Calculated properties

a single Ir adatom at an A step (with a square microfacet), with W in every second site of its edge, of Ir(111) by transition-state theory on r2SCAN+rVV10 (remark: this method missed its lab check on barriers; the added element's arrangement is assumed; the prefactor is assumed, and may be tenfold off) → per-path rate constant for interlayer exchange down the step at 25 °C 61000 s⁻¹, per-path rate constant for interlayer exchange down the step at 100 °C 2.1e+06 s⁻¹, per-path rate constant for interlayer exchange down the step at 250 °C 1.2e+08 s⁻¹, per-path rate constant for interlayer exchange down the step at 400 °C 1.1e+09 s⁻¹
vacuum-separated ZrO2 (110) slab containing 6 cation planes and constructed from the tetragonal structure (space group P42/nmc), indices for (a, b, c) = (3.6, 3.6, 5.2) Å, 1 H2O(ads) per 26 Å² on each side by one-shot HSE06 on r2SCAN+rVV10 orbitals and geometries (remark: this method missed its lab check; it may have no barrier to the lower form; sensitive to the arrangement of H; only metastable; the k-mesh can miss a band edge) → bulk-based ionization potential (IP) of the surface with higher E_vac 7.92 eV, IE from the bulk valence band edge (lower-E_vac face) 7.83 eV
atomic F adsorbed on Ru(0001) precovered with 11.8 O per nm², 1.02 nm² cell by rev-vdW-DF2 (remark: this method missed its lab check on clean surfaces) → E_ads (negative if bound) -3.49 eV, shift in adsorption energy vs. the clean surface (positive if weaker) 0.79 eV
Si(GeH3)(OH)2-H + H2O2 reaction (aqueous Si-H oxidation, cluster model of SiGe), 3 extra explicit H2O, [etchant] = 1 M, multistep oxidation pathway by ωB97M-V/C-PCM//B3LYP-D4 (remark: this method missed its lab check) → relative Gibbs energy of the pre-reactive complex (25 °C, separated reactants as zero) 20.7 kJ/mol, ΔG(INT) vs. separated reactants (adduct, 25 °C) 81.2 kJ/mol, Gibbs free energy of TS2 (H–O formation, Si–H and O–O cleavage, H transfer) relative to the separated reactants at 25 °C 122.5 kJ/mol, Gibbs free energy of the product complex relative to the separated reactants at 25 °C -436.5 kJ/mol
silanol-terminated SiO2 (α-cristobalite, (101) face) with 4.9 single ≡Si–OH sites per nm², C atom (in C4H11OSi; bonded to 2 H, O and C) of the adsorbed product of the step O-H* + SiMe3(OEt) → O-SiMe2(OEt)* + CH4, adsorbed at a surface density of 0.61 × 10¹⁴ per cm² by r2SCAN+rVV10 (remark: the product may have lower forms) → shortest C–H bond 1.09 Å, longest C–H bond 1.10 Å, interatomic distance between bonded C and O atoms 1.45 Å, d(C–C) 1.51 Å, height z (z = 0 at the top heavy atom of the adsorbate-free surface) 2.2 Å
amorphous InGaZnO4 generated with a cooling rate of 3 K/ps, O atom (of a hydroxyl; neighbours Zn at 1.97 Å (which has 4 O), Zn at 1.99 Å (5 O); H at 0.972 Å; 0.97 Å from the defect) at interstitial H (charge +1; as a hydroxyl; nearest metals Zn at 2.4 Å, Zn at 2.5 Å, In at 2.7 Å, Ga at 2.7 Å and Zn at 2.8 Å) by r2SCAN with half a core hole (remark: such values missed their lab check; a learned potential made the glass; includes a lasting rearrangement of the glass) → O K-edge XANES onset shift (same atom, with defect minus without) 2.48 eV, O K-edge XAS centroid shift vs. the same atom in the defect-free structure 1.61 eV
gas-phase dissociative electron attachment e⁻ + AlCl2(hfac) → AlCl(hfac)⁻ + Cl, hfac: hexafluoroacetylacetonato by r2SCAN-D4//ωB97X-D3(BJ) (remark: not checked against measurements; a ground state's spin is unsure) → 0 K thermochemical threshold energy 2.50 eV
non-crystalline HfO2, reaction Hf-O + CH3OH → Hf-OCH3 + H-O of one molecule with one Hf-O bond, single representative site, r(Hf–O) = 2.12 Å, 6 O on the attacked Hf, 4 Hf on the leaving O, angles to the bond 89°/102°/137° by PBE0-D3(BJ) on r2SCAN+rVV10 geometries (remark: a learned potential made the glass) → calculated Γ-point band gap of the cell before the molecule is introduced 6.33 eV
Al(2,4-pentanedionato)(CH3)2 adsorbed on the (211) face of Rh, acac: acetylacetonate by rev-vdW-DF2 (remark: this method missed its lab check on binding energies; some starts fell apart, so it may be short-lived) → ΔG_ads (harmonic approximation, 200 °C, 10 Pa) -0.79 eV, ΔG_ads (harmonic approximation, 300 °C, 10 Pa) -0.48 eV, ΔG_ads (harmonic approximation, 400 °C, 10 Pa) -0.18 eV
isolated Co adatom on Ta(110) under 1.5% biaxial compressive strain by transition-state theory on RPBE with r2SCAN+rVV10's prefactor (remark: not checked against measurements; functionals disagree on its spin) → hopping rate per path in the easiest direction at 25 °C 10000 s⁻¹, hopping rate per path in the easiest direction at 100 °C 490000 s⁻¹, hopping rate per path in the easiest direction at 250 °C 4.1e+07 s⁻¹, hopping rate per path in the easiest direction at 400 °C 4.7e+08 s⁻¹
the aqueous reaction H2O2 + Si(OH)3(OSiH3) → Si(OH)3(OOH) + SiH3(OH), undissociated molecules at 1 mol/L in pure water, no explicit solvent by ωB97M-V/C-PCM//B3LYP-D4 (remark: checked against only a few measurements) → Gibbs free energy of reaction at 25 °C 28.2 kJ/mol
Si(111), with one OH on each top Si atom, reaction O-H* + MoO2Cl2 → O-MoO2Cl* + HCl (first ligand exchange), 1.15 nm² simulation cell by r2SCAN+rVV10 → ΔZPE‡ (transition state minus adsorbed state) -0.16 eV, ZPE(TS) − ZPE(separated reactants) -0.11 eV, change in zero-point energy on adsorption, before reaction 0.04 eV, change in zero-point energy from the separated reactants to the separated products -0.11 eV
Si–O bond cleavage in Si(OH)3-OSiH3 (a cluster model of SiO2) by F⁻ in aqueous solution, no further explicit waters, etchant at 1 mol/L, associative path by ωB97M-V/SMD//B3LYP-D4 (remark: this method missed its lab check; with so few waters the separated reactants lie too high, so the etchant seems too reactive) → Gibbs free energy of activation ΔG‡ at 25 °C for the greatest climb from the reactants or any previously reached minimum 43.7 kJ/mol, log10 k (Eyring, per bond, k in s⁻¹, 25 °C, 1 M etchant) 5.1
fcc Ag, Sb_Ag by r2SCAN (remark: the same calculation in PBEsol missed its lab check) → trace of the relaxation volume tensor 8.0 Å³, slope of the defect formation energy versus biaxial strain in the (111) plane (tensile positive) -56 meV/%, strain derivative of the defect formation energy under uniaxial tension along [100] -7 meV/%
the reaction CH3CO* → CH3C* + O* on Mo(321) by optB88-vdW//rev-vdW-DF2 (remark: the same calculation in rev-vdW-DF2 missed its lab check) → energy barrier for the surface reaction from the adsorbed initial state 0.22 eV
CH3NH on tetragonal WSi2(112) with Si termination by RPBE//rev-vdW-DF2 (remark: the same calculation in rev-vdW-DF2 missed its lab check) → formation energy E_f with respect to gaseous CH4, NH3 and H2 0.35 eV
monolayer SnSe2 supported by a polar CuInP2Se6 monolayer, (√3×√3)R30° on (1×1), polar layer strained to fit, with SnSe2 on its Cu-bearing face and its dipole pointing toward that face by HSE06-D3(BJ) on r2SCAN+rVV10 geometries (remark: not checked against measurements) → electrostatic potential jump across the slab, top minus bottom vacuum 0.276 V
hole-induced peroxide defect in amorphous Ga2O3 (self-trapped holes, net charge +2), on atoms within a few Å of an O site at the top of the valence band, originally bonded to Ga at 1.84 Å, Ga at 1.90 Å by DD-PBE0 (remark: a learned potential made the glass; not checked against measurements, and a related check on crystals missed; one site in one model; includes a lasting rearrangement of the glass) → (0/2+) thermodynamic transition level below the conduction band edge 2.93 eV, (0/2+) thermodynamic transition level above the valence band edge 1.80 eV
1L-GeSe in the SnS-type phase, biaxially strained by +1%, initialized in a polar state and then relaxed by r2SCAN+rVV10 (remark: not checked against measurements) → valence band maximum relative to the vacuum above (at 0.76 of the way from Γ to X) -5.091 eV, energy of the conduction band bottom at 0.76 of the Γ-to-Y line with the top-side vacuum level set to zero -3.354 eV
wet-etch step in which aqueous F⁻ with NH4⁺ cleaves the Si-Si bond of SiH2(SiH3)-SiH3 (cluster model of Si), associative mechanism, 3 additional explicit waters, preformed etchant complex at 1 mol/L by DLPNO-CCSD(T)/CBS//B3LYP-D4 plus ωB97M-V/SMD solvation (remark: this method missed its lab check) → relative Gibbs energy of the pre-reactive complex (25 °C, separated reactants as zero) 32.8 kJ/mol, free energy of the Si–F bond-forming transition state TS1 relative to the isolated reactants at 25 °C 72.9 kJ/mol, free-energy difference at 25 °C (first intermediate, an adduct, minus separated reactants) 66.6 kJ/mol, Gibbs energy of the 2nd intermediate with respect to the infinitely separated reactants at 25 °C (bond ruptured, new group attached to the centre) 110.5 kJ/mol, G_rel of TS3 (forming Si···O bond, 2 H transfers, zero at separated reactants, 25 °C) 123.6 kJ/mol, Gibbs free energy of the product complex relative to the separated reactants at 25 °C -10.4 kJ/mol
reaction GeH3F(g) + e⁻ → GeH3⁻(g) + F(g) by PBE0-D3(BJ)//ωB97X-D3(BJ) (remark: not checked against measurements) → 0 K thermochemical threshold energy 3.62 eV
W substituting for one Al atom in the first atomic layer of Al-terminated γ-TiAl(110), indices given with respect to the four-atom unit cell by BEEF-vdW on rescaled rev-vdW-DF2 geometries (remark: the same calculation in rev-vdW-DF2 missed its lab check on pure metals) → substitutional formation energy E_form (W supplied by solid tungsten, Al removed to solid aluminum) 1.99 eV, seg. energy (ref. like site at depth 5.5 Å, negative favors this site) 1.03 eV
amorphous mixed oxide of indium, gallium and zinc in the atomic proportions 2:1:2, O vacancy (charge +1; the missing O was bonded to 2 In and 1 Zn; nearest metals In at 2.0 Å, In at 2.1 Å, Zn at 2.3 Å, Zn at 2.9 Å and Ga at 3.6 Å) by r2SCAN (remark: not checked against measurements; a learned potential made the glass; it may ionize in a larger cell; this form is never the stable one in HSE06) → RMS field spread σ_B of the whole In, Ga and H EPR hyperfine pattern about its center of gravity 198.8 mT, residual In, Ga and H hyperfine-induced ESR width without the dominant nucleus (SD of the full spectrum about its centre) 75.6 mT, participation ratio (PR) of the spin density as a fraction of a roughly 160-atom cell 0.100
amorphous Ga-Zn mixed oxide with a molar Ga-to-Zn ratio of 1:1, O atom (neighbours Ga at 1.85 Å (which has 3 O), Ga at 1.88 Å (4 O), Zn at 1.92 Å (3 O); 2.8 Å from the defect) at an O vacancy (charge 0; the missing O was bonded to 2 Ga and 2 Zn; nearest metals Zn at 1.7 Å, Ga at 1.8 Å, Ga at 1.8 Å, Zn at 2.6 Å and Zn at 3.1 Å) by r2SCAN ΔSCF (remark: not checked against measurements; a learned potential made the glass) → E_B(O 1s) − ⟨E_B(O 1s, defect-free film)⟩ 0.71 eV